DFT results

optB86b-vdW on r²SCAN geometries predicts that osmium impurity atoms dissolved in Ni$_2$Al$_3$ (P$\bar{3}$m1) (rich limits set by the pure elements or spontaneous vacancies, ignoring other compounds) (remark: the same calculation in r2SCAN missed its lab check) has an equilibrium activation energy for diffusion by the Ni vacancy mechanism, relative to its most stable site (Ni-rich limit) of 4.71 eV and an equilibrium E$_a$ for Ni-vacancy-assisted diffusion from the ground-state site, Al-rich of 3.17 eV.
RPBE predicts that CoSi$_2$(111) (Si-terminated)/WC-type TaN(0001) (Ta-terminated) CSL interface with Mo in place of Co (one solute atom per 0.86 nm², matched at 7:12 surface cells, rotated by 10.9°, TaN strained by -2.2% and -2.2%) (remark: not checked against measurements; an idealized interface, with no sites tried inside the TaN) has a segregation energy from its most stable form, off the lattice sites beside an empty Co site, in bulk CoSi2 (negative if bound) (most stable site) of -1.52 eV.
ωB97M-V/SMD//B3LYP-D4 gives the aqueous cleavage of the Si-O bond of Si(OSiH3)(OH)2-OSiH3 (a cluster model of SiO2) by acid hydrolysis with H3O⁺ (1 further explicit water, etchant at 1 mol/L, associative path) (remark: this method missed its lab check; with so few waters the separated reactants lie too high, so the etchant seems too reactive) a G(reactant complex) − G(separated reactants) at 25 °C of 26.7 kJ mol⁻¹, a relative Gibbs energy of the intermediate adduct (25 °C, separated reactants taken as zero) of 75.8 kJ mol⁻¹, a G(TS2) − G(separated reactants) for Si–O bond breaking with H transfer at 25 °C of 78.8 kJ mol⁻¹ and a ΔG of the product complex vs. separated reactants (25 °C) of 51.9 kJ mol⁻¹.
r²SCAN on r²SCAN+rVV10 geometries gives a Mo atom (in ClMo; bonded to Cl, and to 3 Ta of the surface) of reacted MoO2Cl2 (split into ClMo (on Ta), 2 × O (on Ta) and Cl (on Ta)) on bare θ-TaN(0001), ending in Ta (coverage 1.12 per nm²) (remark: the surface is metastable, as it has a lower form; other products may be lower) a ground-state QTAIM charge of Mo of -0.03 e, a final-state partial charge on Mo from Bader analysis, including the charge of the core hole of -0.29 e and a screening electrons gained by the adsorbate with the core hole (Bader count, which overstates charge transfer) of 1.21.
r²SCAN on HSE06 geometries gives Co substituting for Ga (Co$_\text{Ga}$) in InGaZnO$_4$ (P2/m) (Ga and Zn ordered in rows, charge -1, spin 3/2, about Cs symmetry, nucleus: O with 2 Zn at 1.94 Å, 1 Co at 2.00 Å and 1 Ga at 2.01 Å, 2.0 Å from the atom with the most spin) (remark: in a test radical the isotropic part was over 25% off the all-electron value) an isotropic part of the ¹⁷O hyperfine tensor of -15.2 MHz and an electron–nuclear dipolar coupling constant T for ¹⁷O (A∥ = A$_{iso}$ + 2T) of -2.90 MHz.
r²SCAN+rVV10 gives one Ar atom on free-standing graphene with a divacancy rebuilt as three pentagons and three heptagons (remark: r2SCAN+rVV10 missed its lab check on the few such cases measured; bonds of the sheet break open; the path crosses beside the opening) a ΔE$_{TS}$ for permeation (vs. free gas) of 20.71 eV and a permeation barrier from the physisorbed state of 20.81 eV.
DFT-PBEsol gives Cl diffusion in bulk fcc Ag (remark: the same calculation in r2SCAN missed its lab check) an activation enthalpy of diffusion, including any defect formation enthalpy of 1.41 eV.
rev-vdW-DF2 predicts that Ti 5-mer on clean Si(100) reconstructed p(2×2) with buckled dimers (lowest form found, unreacted with the surface) (remark: the same calculation in r2SCAN+rVV10 missed its lab check; an atom lies within the surface; the intact adatom is only metastable; a larger cell may hold a lower, longer shape; rests on an intact structure that is metastable against reacting with the surface; the flat form isn't level) has an average adatom–adatom binding energy per atom of the cluster, isolated-adatom reference (positive = attractive) of -0.09 eV.
PBEsol ΔSCF on r²SCAN+rVV10 geometries gives an N atom (bonded to 2 C and Si, and to W of the surface) of intact adsorbed SiMe3(NEt2) on bare W(110) (coverage 0.88 per nm²) (remark: its lab check passed, but had no case like this) a N 1s BE (vs. E$_F$, one-point calibration to experiment) of 399.42 eV.
DFT-r2SCAN predicts that a Si dangling bond (backed by two Si and one Ge, a centre of the Pb family) near the interface of SiO$_2$ on Si$_{0.5}$Ge$_{0.5}$(001) strained to the silicon lattice (0.9 Å into the Si0.5Ge0.5 from interface 1, total charge 0, reaction: Si-H → H in one of that atom's back bonds) (remark: one path at one site in one model; the same calculation in HSE06 missed its lab check) has an activation energy of the forward reaction of 1.69 eV, a reverse barrier of 0.07 eV and a reaction energy of 1.62 eV.
DFT-r2SCAN predicts that an O atom (bonded to 3 In; 3.53 Å from the defect) at an O vacancy with one H 2.7 Å away (charge -1; as H on metal; the missing O was bonded to 3 In; the metals nearest to the vacant site are Ga at 1.6 Å, In at 2.1 Å, In at 2.1 Å, In at 2.2 Å and In at 3.9 Å) in amorphous indium gallium zinc oxide with an atomic ratio of In:Ga:Zn = 10:1:1 (remark: such values missed their lab check; a learned potential made the glass; it may ionize in a larger cell; metals trap two of the electrons, and in HSE06 such forms are almost never as stable as charge +1) has a ¹⁷O quadrupole coupling C_Q (eQV_zz/h) of -4.46 MHz and an EFG asymmetry parameter η of 0.88.
DFT-r2SCAN predicts that a H–Ge defect pair (H$_\text{i}$–Ge$_\text{Si}$) in 4H-SiC (on the quasi-cubic site of Si, net spin 0 μB at charge +1 and 1 μB at charge 0, in a metastable form at charge +1) (remark: a lower electronic state was found; one charge is never the lowest (negative U); from an extrapolated curve; such values missed their lab check) has a Franck–Condon relaxation energy in charge state 0 after a vertical transition from charge state +1 of 1.73 eV.